Calculated properties

- gaseous AlMeCl, name: chloro(methyl)aluminium: binary-encounter-Bethe (BEB) theory on Hartree-Fock orbitals with an ωB97M-V threshold (remark: not checked against measurements) electron collisional ionisation rate coefficient in a Maxwellian plasma with kT_e = 2 eV 5.2e-16 m³/s, electron collisional ionisation rate coefficient in a Maxwellian plasma with kT_e = 3 eV 3.1e-15 m³/s, electron collisional ionisation rate coefficient in a Maxwellian plasma with kT_e = 5 eV 1.7e-14 m³/s, electron collisional ionisation rate coefficient in a Maxwellian plasma with kT_e = 10 eV 7.6e-14 m³/s
- GaMe3 adsorbed on Si(110), with one H on each top Si atom, not dissociated, surface concentration 0.80E14 cm-2: r²SCAN+rVV10 nearest nonbonded approach of adsorbate Ga to surface H 2.29 angstrom
- gaseous GaF2Br, name: bromodifluorogallium: CCSD(T)//ωB97X-D3(BJ) (remark: not checked against measurements) adiabatic IE 11.41 eV, vertical electron affinity 0.61 eV, adiabatic electron affinity 1.83 eV, VDE (anion) 3.18 eV
- amorphous InGaO_x (In/Ga = 2/1), In atom (bonded to 7 O at 2.17 to 2.42 Å), undefected host, quenched structure no. 2: DFT (r2SCAN) (remark: such values missed their lab check, which had only other elements; a learned potential made the glass) ¹¹⁵In NMR quadrupolar coupling parameter C_Q -184 MHz, η (EFG) 0.75
- amorphous indium gallium zinc oxide with an atomic ratio of In:Ga:Zn = 3:1:2, O atom (bonded to 1 In, 1 Ga and 1 Zn; 2.86 Å from the defect) at an O vacancy holding one H (charge +1; as H on metal; the missing O was bonded to 1 In, 1 Ga and 2 Zn; nearest metals Zn at 2.0 Å, Zn at 2.0 Å, In at 2.5 Å, Ga at 2.9 Å and Ga at 3.2 Å): HSE06 on r²SCAN geometries (remark: such values missed their lab check; a learned potential made the glass) ¹⁷O quadrupole coupling C_Q (eQV_zz/h) 5.41 MHz
- a-InGaZnO4 (cooling rate 3 K/ps), O atom (bonded to 1 In, 1 Ga and 1 Zn; 3.58 Å from the defect) at an O vacancy (charge 0; the missing O was bonded to 1 In, 1 Ga and 1 Zn; nearest metals In at 1.7 Å, Zn at 2.0 Å, Ga at 2.1 Å, Zn at 2.8 Å and Ga at 3.1 Å): HSE06 on r²SCAN geometries (remark: such values missed their lab check; a learned potential made the glass; it may ionize in a larger cell) ¹⁷O quadrupole coupling C_Q (eQV_zz/h) 5.11 MHz
- gas-phase reaction Ni(hfac)2 + H2O → Ni(OH)(hfac) + Hhfac, hfac: hexafluoroacetylacetonato: ωB97M-V//PBE0-D3(BJ) (remark: not checked against measurements; a ground state's spin is unsure) reaction enthalpy ΔHr at T = 298 K 122.7 kJ/mol, reaction Gibbs free energy at 298 K and 1 bar 105 kJ/mol, reaction Gibbs free energy at 500 K and 1 bar 91 kJ/mol, reaction Gibbs free energy at 700 K and 1 bar 78 kJ/mol
- the first transition state in the aqueous cleavage of the Si-O bond of Si(CH3)2(OH)-OSiH3 (a cluster model of a low-k organosilicate) by F⁻, 3 further explicit waters, etchant at 1 mol/L, associative path; at this point: Si-F forms: ωB97M-V/SMD//B3LYP-D4 WBI(Si–O_leaving) 0.60, IAO charge on the central Si atom 1.69 e, net atomic charge of the leaving O from IAO population analysis -1.04 e, Wiberg index for the partially formed Si-F bond 0.22
- Kr + Ta system (two neutral atoms in free space), lowest unrestricted SCF solution located: scalar-relativistic r²SCAN spin-squared expectation value ⟨S²⟩ at 0.35 Å 0.76, spin-squared expectation value ⟨S²⟩ at 0.4 Å 0.76, spin-squared expectation value ⟨S²⟩ at 0.45 Å 3.75, spin-squared expectation value ⟨S²⟩ at 0.5 Å 0.80, spin-squared expectation value ⟨S²⟩ at 0.6 Å 0.77, spin-squared expectation value ⟨S²⟩ at 0.7 Å 0.76
- 4H-SiC, (As_{Si}–O_{i}) defect complex, 4H polytype, charge 0, spin 1/2, on the quasi-cubic site of Si, about C1 symmetry, nucleus: C with 4 Si at 1.86 to 1.88 Å, 1.86 Å from the atom with the most spin: r²SCAN on HSE06 geometries (remark: this charge is never the stable one; probably depends on the cell's size) spin-up minus spin-down electron count in the atom's Voronoi cell 0.026 electrons
- Ni impurity at the Sigma 3 (111) symmetric tilt boundary about [1-10] in bcc Mo, preferred segregation site, areal solute density 1/0.69 nm⁻²: DFT (r2SCAN) distance from the Ni solute to the nearest Mo atom 2.40 angstrom, Bader charge of the nickel solute -0.77 e, Voronoi polyhedral volume of the Ni solute atom 14.2 Å3
- oxygen vacancy in amorphous mixed Ga–Zn oxide, metal ratio Ga:Zn = 1:2, sample-averaged: DD-PBE0 (remark: a learned potential made the glass; not checked against measurements) energy of the conduction band minimum relative to the (+2/0) transition level, between each charge state's most favourable site 0.61 eV
- amorphous In-Ga-Zn oxide (In:Ga:Zn = 2:1:3), O atom (bonded to 1 In, 1 Ga and 1 Zn; to 2 In, 1 Ga and 1 Zn without the defect; 2.63 Å from the defect) at an O vacancy holding one H (charge -1; as H on metal; the missing O was bonded to 2 In, 1 Ga and 1 Zn; nearest metals In at 2.1 Å, Zn at 2.1 Å, Ga at 2.1 Å, In at 2.2 Å and Zn at 3.3 Å): DFT (r2SCAN) (remark: such values missed their lab check; a learned potential made the glass; metals trap two of the electrons, and in HSE06 such forms are almost never as stable as charge +1; includes a lasting rearrangement of the glass; the sign means little, as η is near 1) ¹⁷O quadrupole coupling C_Q (eQV_zz/h) 2.87 MHz, η (EFG) 0.95
- 5-atom W cluster on the bare (001) surface of tetragonal, β-Mo2N-type W2N: DFT (PBEsol) (remark: the surface is metastable, as it has a lower form; the same calculation in r2SCAN+rVV10 missed its lab check; reactions weren't searched for, so a lower one may exist) energy of the surface-bond-breaking configuration relative to the lowest-energy intact configuration -2.95 eV
- surface reaction between Al(CH3)2* and RuCl4* giving Al(CH3)2Cl* and RuCl3* on ruthenium (0001): optB88-vdW//rev-vdW-DF2 (remark: the same calculation in rev-vdW-DF2 missed its lab check; only an estimate, as no saddle converged) ΔE‡ from the separately adsorbed reactants 0.47 eV
- a-Al2O3 with a surface OH coverage of 7.2 per nm², reaction C2H2N3* + H* → triazole at a full inhibitor layer of 1,2,4-triazole (bound by triazole + OH* → C2H2N3* + H2O; 2.7 per nm²), surface cell area 1.11 nm²: optB88-vdW//r²SCAN+rVV10 (remark: r2SCAN+rVV10 missed its lab check on layers' densities and losses; one patch of a glass that a learned potential made; the slab has a lower form) energy barrier to reaction 2.25 eV, heat of reaction at the DFT energy level (ΔE), to adsorbed products 0.99 eV, overall reaction energy to the desorbed, non-interacting products 2.78 eV, desorption energy of the gaseous by-product 1.79 eV
- cubic Al2Sc [#227], Sc_{i} center: r²SCAN + transition-state theory with r²SCAN vibrations (remark: this method missed its lab check on diffusion in compounds; its lowest form is Sc on Al's site plus Al interstitial; a lower path may exist) log10 of the defect diffusion coefficient in cm²/s at 300 °C -8.5
- (0001) surface of β-Si3N4 terminated by NH2 (6.0 nm⁻²) and NH (6.0 nm⁻²), etch step (*N)2(*NH)HfF + HF(g) → (*N)2HfF2···*NH2 (HF adding across the Hf-N back bond (to *NH); Hf in place of the reacting Si atom; the site also has a dative bond to *NH), cell area 1.50 nm²: r²SCAN+rVV10 (remark: charges from the smooth valence density) QTAIM charge of the reacting Hf atom in the transition state 2.48 e, QTAIM charge of the reacting N atom in the transition state -1.81 e, QTAIM charge of the reacting F atom in the transition state -0.80 e, QTAIM charge of the reacting H atom in the transition state 0.76 e
- the reactant complex of the gas-phase oxidative addition PtCl2(CO) + HCl → PtHCl3(CO), singlet: PW6B95-D3(BJ)//ωB97X-D3(BJ) (remark: not checked against measurements) H_rel (298 K, separated reactants as zero) -80.6 kJ/mol
- single Rh atom adsorbed on a free-standing 1H-MoS2 monolayer containing one substitutional Re at one Mo site: r²SCAN+rVV10 (remark: this method missed its lab check) adsorption energy at the most stable site, relative to the isolated atom (positive = bound) 4.06 eV, ΔETS for atom permeation, referenced to the gas-phase atom 0.16 eV, most favorable site energy measured from bulk rhodium 1.73 eV, ETS for penetration vs. bulk Rh 5.95 eV, energy relative to an adatom on the pristine sheet at its deepest site -1.07 eV, saddle-point energy for permeation through the sheet, relative to an adatom on the pristine sheet 3.15 eV
- α-Ge, He_{i} center, in the energetically most favorable arrangement on its migration route: DFT (PBEsol) (remark: the same calculation in r2SCAN missed its lab check) principal value of the isotropic elastic dipole tensor, P, for q = 0 (positive = expansive) 1.9 eV
- layer of atomic N on the Pt(111) surface, θ_N = 4.2 atoms/nm²: rev-vdW-DF2 (remark: this method missed its lab check on pure metals; metastable, as a structure with two adatoms bonded lies lower) mean adsorption energy per N atom (N taken from gaseous NH3 minus 3/2 H2, negative if exothermic) 1.24 eV
- H3PO4 attack on Si(OH)3-F with Si–F cleavage in water, 3 additional explicit H₂O, etchant at 1 mol L⁻¹, associative reaction path: r²SCAN-D4/SMD//B3LYP-D4 (remark: this method missed its lab check) Gibbs energy of activation at 25 °C taken as the largest increase from the reactants or any preceding minimum 57.7 kJ/mol, log₁₀(k_TST/s⁻¹) per bond (25 °C, [etchant] = 1 M) 2.7
- gaseous ClO3, name: chlorine trioxide: ωB97M-V//ωB97X-D3(BJ) adiabatic electron affinity 4.12 eV